When Pca2₁ Hf₀.₅Zr₀.₅O₂ with 3.12% Ba on cation sites, compensated by vacancies on 1.56% of O sites ((001) film with εxx = εyy = 0% in the film plane, one quasirandom Zr₁₆Hf₁₅BaO₆₃ supercell, monodomain, index 1 for the long axis, index 3 for the polarization direction relative to fluorite) is calculated with DFT-PBEsol (remark: not checked against measurements), the elastic constant C44 is 83 GPa, the elastic constant C55 is 81 GPa and the elastic constant C66 is 113 GPa.
We ran r2SCAN ΔSCF on r2SCAN+rVV10 geometries on a Cl atom (in a molecule with no bond to the surface; bonded to Hf) of intact adsorbed HfCp2Cl2 on amorphous SiO2 with 4.1 OH per nm² (coverage 0.69 per nm²) (remark: not checked against measurements; one small patch, and a learned potential made the glass; the surface is metastable, as it has a lower form) and found that its core-level Cl 2p3/2 binding-energy shift (relative to Cl bonded to Hf in gaseous HfCp2Cl2) is -0.14 eV, its initial-state part of the Cl 2p3/2 shift (relative to Cl bonded to Hf in gaseous HfCp2Cl2) is 0.42 eV and its final-state (screening) part of the Cl 2p3/2 shift (relative to Cl bonded to Hf in gaseous HfCp2Cl2) is -0.56 eV.
When As_{O} in c-In₂O₃ (charge state +1, off-center As, free-carrier scattering neglected, defect concentration 1×10²⁰ cm⁻³) is calculated with r2SCAN + T-matrix and Boltzmann transport (remark: this method missed its lab check on dopants that give free carriers; the defect's scattering is probably a little low), the lattice thermal conductivity at 200 K is 14.3 W/(m K), the lattice thermal conductivity at 400 K is 7.52 W/(m K) and the lattice thermal conductivity at 600 K is 5.37 W/(m K).
When Hf_{Si}–B_{Si} in β-N₄Si₃ [P6₃/m, hexagonal] (charge -1, C1 but nearly Cs symmetry, local vibrational mode: the highest of 3, in a phonon gap) is calculated with HSE06 at r2SCAN's lattice (remark: its lab check passed, but had no case like this), the harmonic wavenumber is 833 cm-1.
We ran ωB97M-V/SMD//B3LYP-D4 with 12 explicit outer waters and a learned potential's vibrations on the aqueous conversion of [Bi(C6H5N3)(OH)(H2O)6]²⁺ (dodecahedral, singlet, ligand bound by 1 ring N, protonated at ring N) to [Bi(C6H5N3)(OH)(H2O)4]²⁺ (pentagonal pyramidal, singlet, ligand bound by 1 ring N, protonated at ring N) (balanced by liquid water; ligand, in any protonation state: benzotriazole) (remark: not checked against measurements; unsure by about 10 kJ/mol) and found that its standard Gibbs energy change at 25 °C is 9.0 kJ/mol.
We ran r2SCAN+rVV10 on a (110) superlattice of perovskite SrTiO3 and BaTiO3 (1 and 1 cation planes in turn, stress-free) (remark: not checked against measurements) and found that its energy relative to 0.5 perovskite SrTiO3 + 0.5 perovskite BaTiO3 is 30.9 meV per formula unit.
We ran LAK on r2SCAN geometries on an O atom (bonded to 3 Ga; 3.96 Å from the defect) at interstitial H (charge -1; as a hydroxyl; nearest metals Ga at 2.6 Å, Ga at 2.6 Å, Zn at 3.1 Å, Zn at 3.1 Å and Zn at 3.2 Å) in a-InGaZnO₄ (cooling rate 3 K/ps) (remark: such values missed their lab check; a learned potential made the glass; metals trap two of the electrons, and in HSE06 such forms are almost never as stable as charge +1; includes a lasting rearrangement of the glass) and found that its quadrupole coupling C_Q of ¹⁷O is 5.85 MHz.
When cleavage of the WF–O bond in gas-phase WOF is calculated with CCSD(T)//ωB97X-D3(BJ) (remark: not checked against measurements), the bond dissociation energy at 0 K is 7.80 eV.
We ran HSE06 ΔSCF on r2SCAN geometries on Sb_{Si} in zinc blende Si₀.₅Ge₀.₅ (an ordered alloy, charge +1, atom: Si with 4 Ge at 2.39 to 2.40 Å, 4.0 Å from the defect) (remark: such values missed their lab check; one k-point can split like atoms by about 0.3 eV; the frozen core may make Si's shifts 10 to 20% too large) and found that its core-level Si 2p binding-energy shift (relative to the perfect crystal) is 0.29 eV.
When the gas-phase reaction GaCl2(NC4H8) → GaCl2 + NC4H8 (NC4H8: pyrrolidino) is calculated with PBE0-D3(BJ) (remark: not checked against measurements), the bond dissociation enthalpy at 298 K is 285.6 kJ/mol and the reaction entropy at 298 K and 1 bar is 182 J/(mol K).
We ran transition-state theory on rev-vdW-DF2//r2SCAN+rVV10 on the reaction [C4H12NSi]H* + Ru(EtCp)2 → [C4H12NSi]Ru(EtCp)* + EtCpH (Ru(EtCp)2 = bis(ethylcyclopentadienyl)ruthenium) at a full inhibitor layer of bis(dimethylamino)dimethylsilane (bound by SiMe2(NMe2)2 + 2 H* → SiC4H13N* + C2H7N; 2.0 per nm²), less one molecule per cell, on amorphous WO3 with 4.1 OH per nm² (a model of tungsten's native oxide) (1.46 nm² cell, gas at 10 Pa) (remark: not checked against measurements; one patch of a glass that a learned potential made; with estimated vibrations) and found that its log10 of the rate constant of the reaction from the adsorbed state in s⁻¹ (250 °C) is -19.7.
We ran r2SCAN+rVV10 on a vacuum-separated ZrO₂ (001) slab containing 4 cation planes and constructed from the non-centrosymmetric orthorhombic structure (space group Pca2_1) (1 O²⁻ relocated to the positive face from the negative face for every 53 Å², 1 by 2 surface cell, polar direction parallel to c) (remark: not checked against measurements; it may have no barrier to the lower form; only metastable) and found that its polar displacement in the film's middle as a share of the bulk's (along the bulk's direction) is 116 %, its polar displacement of the cations relative to the anions in the film's middle (in-plane magnitude) is 0.022 Å and its polar displacement of the cations relative to the anions in the film's middle (toward the positive face) is 0.336 Å.
We ran rev-vdW-DF2 on the band of the symmetric C-H stretch of CH3 bonded to Si (9 modes per cell) on Si(111) with each topmost Si atom capped by a single CH₃ group (cell area 1.2 nm²) and found that its mean length of the stretching bonds is 1.101 Å.
We ran r2SCAN-D4/SMD//B3LYP-D4 on the aqueous cleavage of the Ti-N bond of Ti(OOH)(OH)2-NHTi(OH)3 (a cluster model of titanium nitride in peroxide) by HCl (explicit solvation by 3 extra waters, 1 molar etchant in preassociated form, bond from metal to entering group formed first) (remark: this method missed its lab check; the change with temperature is unreliable; the metal has fewer neighbors than in many solids, so may react far more easily than its film; the metal may hold too few waters; ωB97M-V's barriers on metals are below measured ones; forms with a further bridge, which can be much lower, were left out) and found that its log10 of the Eyring rate per bond in s⁻¹ (80 °C, 1 mol/L of preassociated etchant) is 7.2.
When Mo substituting for Si at the coincidence interface of tetragonal MoSi₂(110) with Ta-terminated WC-type TaN(0001) (4:9 surface-cell coincidence at 0.1° rotation, TaN strained by 2.8% and 2.5%, one antisite atom per 0.71 nm²) is calculated with DFT-r2SCAN (remark: not checked against measurements; an idealized interface, with no sites tried inside the TaN; the host has moments that may be an artifact; the conductor would break within itself first), the free-surface segregation energy from a substitutional site in bulk MoSi2 (negative if bound) (antisite atom on the MoSi2 fracture surface) is -3.05 eV.
When anatase TiO2 with 2 Sc for Ti and 2 interstitial H in 8 formula units (lowest arrangement found, stress-free, space group P-1) is calculated with HSE06 on r2SCAN+rVV10 geometries (remark: not checked against measurements), the calculated band gap is 3.80 eV.